Within r²SCAN, AlB2-type HfB2 (space group P6/mmm) is found to have a bulk modulus B_0 of 257 GPa. In the lab, it shows a bulk modulus of 222 GPa.
Within r²SCAN, VCoIrSi3 (space group R3m, rhombohedral) (m/n superlattice, m = 2, n = 2) is found to have a calculated energy gap of 0.00 eV.
Within PBEsol, CdHgSe2 (space group R-3m) is found to have a volume per atom of 22.6 A^3/atom.
Within r²SCAN, CdAs2 (space group I4_122, tetragonal) is found to have a bulk modulus B_0 of 45 GPa.
Within r²SCAN, YInCO (space group P6_3mc, hexagonal) is found to have a volume per atom of 15.7 A^3/atom.
Within GFN1-xTB (tight binding), Ga4P2SbAs (space group Cm, monoclinic) (m/n superlattice, m = 1, n = 1) is found to have a volume per atom of 24.3 A^3/atom.
Within MGGAC, MgCdSe2 (space group I-42d, tetragonal) is found to have an electron effective mass of 0.22 m_0.
Within HSE06, LaCuAuGaGe (space group Imm2, orthorhombic) (m/n superlattice, m = 3, n = 3) is found to have a mean density of states in a window of roughly ±0.4 eV centred on E_F of 0.337 states/eV per atom.
Within PBEsol, HfZrGe2 (space group Pmc2_1, orthorhombic) (m/n superlattice, m = 2, n = 2) is found to have a volume per atom of 18.1 A^3/atom.
Within r²SCAN, Mg2Pt2AlGa (space group P-6m2, hexagonal) (m/n superlattice, m = 1, n = 1) is found to have a mean density of states in a window of roughly ±0.4 eV centred on E_F of 0.290 states/eV per atom.
Within r²SCAN, ZrNi2SiGe (space group I4mm, tetragonal) (m/n superlattice, m = 3, n = 3) is found to have a volume per atom of 14.1 A^3/atom.
SrCuSi2 (space group Cmcm, orthorhombic) was studied in r²SCAN, where its ΔH_f equals -0.38 eV atom⁻¹.